Crystal  Symmetry  Case  Method  Surface energy γ [J/m2]
GdCoSi2  Cmcm  (110) surface plane, outermost layer Gd, subsurface Si  DFT (r2SCAN)  1.60
alpha-CoV2O6  C2/m  (010) surface plane, outermost layer half a layer of CoV2O6, subsurface CoV2O6  r2SCAN+U  0.85
Sr(H2PO2)2  C2/c  (100) surface plane, outermost layer 2 H, subsurface P  r2SCAN+rVV10  0.10
WMoS4  Cmm2  (010) surface plane, outermost layer 2 S, subsurface WMo  r2SCAN+rVV10  0.18
Hf2ON2  I4/mmm  (101) surface plane, outermost layer N, subsurface Hf  DFT (r2SCAN)  1.17
Ag2SnTeS2  Cmc21  (110) surface, ending in AgSnTeS over Ag  r2SCAN+rVV10  0.43
CsCl-type LaAg  Pm-3m  (100) surface, ending in half a plane of Ag over La  DFT (r2SCAN)  1.02
SrCu2(BO3)2  I-42m  (001) surface plane, outermost layer half a layer of Sr, subsurface CuO  DFT (r2SCAN)  0.56
CrTeSe4  P2/m  (100) surface plane, outermost layer Se, subsurface Se and CrTe  r2SCAN+rVV10  0.17
LaInTeO6  P312  (0001) surface, ending in half a plane of La over 3 O  DFT (r2SCAN)  1.17
cubic Sr2Si  Fm-3m  (110) surface plane, outermost layer half a layer of Sr2Si, subsurface Sr2Si  DFT (r2SCAN)  0.59
Sr2ZnMoO6  I4/m  (100) surface plane, outermost layer O, subsurface O  DFT (r2SCAN)  0.97